DFT results

r²SCAN run on B16As8P7N (space group I-4, no. 82), (100) face finished: surface energy = 1.67 J/m²
r2SCAN+rVV10 run on Mg4Te3S (space group Pmn21), (120) surface finished: surface energy = 0.48 J/m²
r²SCAN run on Ba2NiSn6 (space group Amm2, no. 38), (100) face, spin polarization neglected finished: surface energy = 0.55 J/m²
r²SCAN run on TiNiRh2 (space group P4/mmm, no. 123), (110) face finished: surface energy = 2.52 J/m²
r2SCAN+rVV10 run on BaAg2SiS4 (space group I222, no. 23), (001) face finished: surface energy = 0.52 J/m²
r²SCAN run on Hf2TlC (space group P63/mmc, no. 194), (10-12) face finished: surface energy = 2.04 J/m²
r²SCAN run on Nb2W3 (space group I4/mmm, no. 139), (116) face finished: surface energy = 3.33 J/m²
r²SCAN run on Cu3Au4 (space group I4/mmm, no. 139), (107) face finished: surface energy = 1.13 J/m²
r2SCAN+U run on Ca4MnO5 (space group I4/m, no. 87), (001) face finished: surface energy = 0.76 J/m²
r²SCAN run on Zr5AlSb3 (space group P63/mcm, no. 193), (0001) face finished: surface energy = 1.48 J/m²
r²SCAN run on YPtGe (space group Pnma, no. 62), (210) face finished: surface energy = 1.39 J/m²
r2SCAN+rVV10 run on Sr2Nb5O9 (space group P4/mmm, no. 123), (100) face finished: surface energy = 1.55 J/m²
r²SCAN run on HoGa31O48 (space group P1, no. 1), (01-2) face finished: surface energy = 1.30 J/m²
r²SCAN run on Sr2InRuO6 (space group C2/m, no. 12), (010) face finished: surface energy = 1.49 J/m²
r2SCAN+rVV10 run on AgCdInS3 (space group I-42d, no. 122), (105) face finished: surface energy = 0.60 J/m²
r²SCAN run on Hf5Sn2C3 (space group R-3m), (0001) surface finished: surface energy = 1.92 J/m²
r2SCAN+D4 run on antimony oxysulfide (Sb2OS2) (space group P4/nmm, no. 129), (110) face (remark: perhaps lowered by a distortion) finished: surface energy = 0.23 J/m²
r²SCAN run on L12 TiPt3, (221) face finished: surface energy = 2.18 J/m²
r²SCAN run on YWB4 (space group Immm, no. 71), (001) face finished: surface energy = 1.58 J/m²
r²SCAN run on Zr2PtAl3 (space group R-3m, no. 166), (12-32) face finished: surface energy = 2.00 J/m²
r2SCAN+rVV10 run on CoIn3Al8Sb12 (space group P1), (110) surface finished: surface energy = 0.83 J/m²
r2SCAN+rVV10 run on ZnIn2Te4 (space group I-4), (100) surface finished: surface energy = 0.51 J/m²
r²SCAN run on zinc thioaluminate (ZnAl2S4) (space group I-4, no. 82), (211) face finished: surface energy = 0.75 J/m²
r²SCAN run on Sc6Co2Al (space group Immm), (101) surface finished: surface energy = 1.46 J/m²